DFT results

| crystal | symmetry | case | method | remark | result |
|---|---|---|---|---|---|
| ZnHgSb | P4/nmm | at the lattice parameters of NaZnSb | PBE | - | lowest zone-center optical phonon frequency (negative if imaginary) -45.92 cm^-1 |
| TaVMoC2 | R3m | +4.5% uniaxial strain along [1-100] | r2SCAN | - | mean lateral strain ε<sub>lat</sub> -1.077 % |
| AuIr<sub>2</sub>Mn | Pmm2 | - | r2SCAN | not the ground state; doubtful: it includes the strain energy of another functional's geometry | E<sub>f</sub> 0.0 eV/atom |
| HfSeTe | P-6m2 | under biaxial strain of -1% in the (0001) plane | LDA | - | energy difference ΔE with respect to the unstrained lattice 1.716 meV per atom; half-trace of the in-plane stress tensor (compression negative) -1.164 GPa |
| LaTeF | P4/nmm | - | PET-MAD-S 1.6 (machine-learned potential) | - | K<sub>0</sub> 71 GPa |
| ZrWC | P3m1 | - | PBE | - | E<sub>f</sub> -0.4 eV/atom |
| O3-ScNaO<sub>2</sub> | R-3m | - | GW (G0W0 from PBEsol) | - | theoretical band-gap energy 6.5 eV |
| Sn<sub>2</sub>InAu | P-3m1 | - | PET-MAD-S 1.6 (machine-learned potential) | - | K<sub>0</sub> 45 GPa |